1. amorphous InGaZnO4 (cooled at 3 K/ps), O atom (neighbours Ga at 1.92 Å (which has 3 O), In at 2.22 Å (6 O), In at 2.24 Å (5 O), In at 2.24 Å (5 O); 2.85 Å from the defect) at an O vacancy holding one H (charge 0; as H on metal; the missing O was bonded to 3 Ga; nearest metals Ga at 1.7 Å, Ga at 1.9 Å, Ga at 2.2 Å, Ga at 3.0 Å and Zn at 3.4 Å): DFT (r2SCAN) (remark: not checked against measurements; a learned potential made the glass; this form is never the stable one in HSE06) isotropic ¹⁷O hyperfine coupling -35.4 MHz, principal ¹⁷O hyperfine value (smallest in size) -26.4 MHz, principal ¹⁷O hyperfine value (middle in size) -26.7 MHz, principal ¹⁷O hyperfine value (largest in size) -53.2 MHz